rhombohedral CrB3 (R-3m)
functional: DFT (r2SCAN)
density: 4.740 g/cm^3
mean nearest-neighbor separation: 1.803 Å
lattice constant a: 2.916 Å
c: 24.09 Å
mean bond length between the Cr site and its 10 nearest neighbours: 2.184 Å

trigonal In2Al6Sb5As3 (P3m1)
functional: M06-SX
theoretical minimum vertical band gap: 0.470 eV
median ħω of optical transitions: 4.404 eV

CsRbAg2SSe (Amm2)
functional: LAK
remark: doubtful: it includes the strain energy of another functional's geometry
heat of formation: -0.84 eV atom⁻¹

rhombohedral InBi2Se4 (R-3m)
functional: HISS
theoretical band gap: 0.00 eV

CsSbN2 (Fd-3m), at 4 GPa
functional: OFR2
theoretical minimum vertical band gap: 0.412 eV

triclinic Ni2Pd2Au3In2 (P-1), P-1 site ordering, fraction of unlike pairs = 57%
functional: r2SCAN+rVV10
remark: doubtful: it includes the strain energy of another functional's geometry
heat of formation: -0.20 eV atom⁻¹

orthorhombic ScFeC2 (Amm2), -0.8% biaxial strain parallel to (001)
functional: DFT (r2SCAN)
remark: doubtful
volume per atom: 10.5 A^3/atom

TiNi2Ga (P4/mmm), +1.6% biaxial strain in the (001) plane, other dimensions held
functional: LAK
D(E) averaged from about 0.2 eV below to about 0.2 eV above E_F: 0.741 states/eV per atom
avg. Fermi velocity v_F: 2.704 10⁵ m/s